La₄NiAu intermetallic (P2₁/m) | r2SCAN meta-GGA | logarithmic volume derivative of the magnetic moment 5.35 | hydrostatic bulk modulus 34.0 GPa
zirconium cobalt silicide (Zr₂CoSi) (P2₁/m) | r2SCAN meta-GGA | mean atomic volume 17.4 A^3/atom